| Compound | Space group | System | Theory | Result | expt. |
|---|---|---|---|---|---|
| Al15As17S48 | Cm | spin-restricted | optB86b-vdW | crystal density 3.10 g/cm³ | - |
| Cu2BaGeS4 | P3_121 | - | r²SCAN | crystal density 4.47 g/cm³; ΔE vs. competing phases -3 meV per atom; cohesive energy Ec 4.16 eV atom⁻¹ | Cu2BaGeS4 (trigonal): density 4.32 g/cm³ (directly measured, not X-ray) |
| Al3LiAs2Te2 | P-4m2 | - | r²SCAN | crystal density 3.92 g/cm³; ΔE vs. competing phases 25 meV per atom; cohesive energy Ec 3.55 eV atom⁻¹ | - |
| TaNb intermetallic | Pm-3m | - | r²SCAN | crystal density 12.60 g/cm³; ΔE vs. competing phases 11 meV per atom; cohesive energy Ec 7.19 eV atom⁻¹; density of states at the Fermi level 1.33 per eV per atom | - |
| In2S5 | C2/m | - | r²SCAN+rVV10 | crystal density 4.01 g/cm³; ΔE vs. competing phases 196 meV per atom; cohesive energy Ec 3.31 eV atom⁻¹ | - |
| L12 Pd3Ti | Pm-3m | - | r²SCAN | crystal density 10.33 g/cm³; ΔE vs. competing phases 9 meV per atom; cohesive energy Ec 4.90 eV atom⁻¹; density of states at the Fermi level 0.30 per eV per atom | - |
| cesium silver selenide (Cs3AgSe2) | R-3c | - | r²SCAN+rVV10 | crystal density 4.22 g/cm³; ΔE vs. competing phases -9 meV per atom; cohesive energy Ec 2.89 eV atom⁻¹ | - |
| Co8Sn intermetallic | I4/mmm | - | r²SCAN | crystal density 9.19 g/cm³; ΔE vs. competing phases 96 meV per atom; cohesive energy Ec 4.47 eV atom⁻¹; density of states at the Fermi level 0.53 per eV per atom | - |
| MnPt2Al4 intermetallic | R-3m | - | r²SCAN+rVV10 | crystal density 8.59 g/cm³; ΔE vs. competing phases -19 meV per atom; cohesive energy Ec 5.25 eV atom⁻¹; density of states at the Fermi level 0.24 per eV per atom | - |
| zirconium aluminum nitride (Zr4AlN2) | P6_3/mmc | - | r²SCAN | crystal density 6.07 g/cm³; ΔE vs. competing phases 103 meV per atom; cohesive energy Ec 6.37 eV atom⁻¹; density of states at the Fermi level 0.40 per eV per atom | - |
| wolframite WNiO4 | - | - | r²SCAN+rVV10 | crystal density 8.07 g/cm³; ΔE vs. competing phases -75 meV per atom; cohesive energy Ec 6.13 eV atom⁻¹ | - |
| SiSe | Pmna | - | r²SCAN | crystal density 3.19 g/cm³; ΔE vs. competing phases 62 meV per atom; cohesive energy Ec 3.93 eV atom⁻¹ | - |
| Pt2In3 intermetallic | P-3m1 | - | r²SCAN+rVV10 | crystal density 12.29 g/cm³; ΔE vs. competing phases 0 meV per atom; cohesive energy Ec 4.63 eV atom⁻¹; density of states at the Fermi level 0.21 per eV per atom | - |
| Zn2MnTa2O8 | C2/c | - | r²SCAN+U | crystal density 7.48 g/cm³; ΔE vs. competing phases 8 meV per atom | - |
| Zr3Cu4Ge4 | Immm | - | r²SCAN | crystal density 7.86 g/cm³; ΔE vs. competing phases 16 meV per atom; cohesive energy Ec 4.90 eV atom⁻¹; density of states at the Fermi level 0.44 per eV per atom | - |
| ScMoN2 | P63/mmc | - | r²SCAN | crystal density 6.72 g/cm³; cohesive energy Ec 6.03 eV atom⁻¹; density of states at the Fermi level 0.758 per eV per atom | - |